DFT results

Within r²SCAN, LaCo5Si3 in Cmcm is found to have a magnetization M of 0.00 Bohr magnetons per atom.

Within HSE06, ScP2O2N3 in P21/c is found to have a calculated band gap of 4.50 eV.

PbMg2O4 in Fd-3m was studied in r²SCAN, where its magnetization M equals 0.00 Bohr magnetons per atom.

Y-124 (Y124) was studied in r²SCAN, where its modulus of elasticity in shear equals 50 GPa and its elastic modulus (E) equals 132 GPa.

Ti2LiN3 in #164 was studied in r²SCAN, where its formation enthalpy equals -1.60 eV/atom.

BiRhSn6Ge16O48 in P1 was studied in r²SCANh, where its magnetization M equals 0.00 Bohr magnetons per atom.

a Ti6CN5(131) slab in #12 was studied in r²SCAN (remark: on (131), N next to Ti, H to N), where its r2SCAN final-state (FS) energy of NH3 split into neighbouring adsorbates equals 0.18 eV.

Within r²SCAN+rVV10, HfCdCs2S4 in #70 is found to have a modulus of elasticity in shear of 7 GPa and an elastic modulus (E) of 18 GPa.

Mo3TiTe8 in #164 was studied in r²SCAN+D4, where its calculated band gap equals 0.00 eV.

Within r²SCAN, Ru2TmSi2 in #139 is found to have a formation enthalpy of -0.97 eV/atom.

an InMg8Ag15Ge8Se32(110) slab in #3 was studied in r²SCAN, where its surface energy σ equals 0.39 J/m².

Within r²SCAN, TiSi39C40 in #6 is found to have an energy relative to the most stable decomposition products of 30 meV atom⁻¹.

Within PBEsol, Al2ThLa9N5 in #123 is found to have a magnetization M of 0.00 Bohr magnetons per atom.

Within r²SCAN+rVV10, a Li2NH3Te(001) slab in #12 is found to have an ionization potential (semilocal DFT) of 2.60 eV and an electron affinity Eea calculated with a semilocal XC functional of 0.04 eV.

Al3VHfSc in #160 was studied in r²SCAN, where its modulus of elasticity in shear equals 89 GPa and its elastic modulus (E) equals 210 GPa.

Within r²SCAN, RhBO3 in #62 is found to have a bulk modulus B0 of 220 GPa.